An O atom (bonded to 2 In, 1 Ga and 1 Zn; 3.97 Å from the defect) at an O vacancy holding one H (charge +1; as H on metal; the missing O was bonded to 2 In and 1 Ga; nearest metals In at 1.9 Å, In at 2.1 Å, Ga at 2.7 Å, Ga at 3.1 Å and Ga at 3.4 Å) in amorphous In-Ga-Zn oxide (In:Ga:Zn = 3:2:1) was studied in r²SCAN (remark: such values missed their lab check; a learned potential made the glass), where its ¹⁷O C_Q equals -2.76 MHz and its electric field gradient asymmetry parameter equals 0.55.